Simulation summary

ordered Ta₀.₆Nb₀.₄ (R-3m)
functional: DFT (r2SCAN)
remark: without LO-TO splitting
ω_max(Γ): 185 cm⁻¹

RbLiSeO4 (F-43m)
functional: WC
average electron effective mass: 0.69 m₀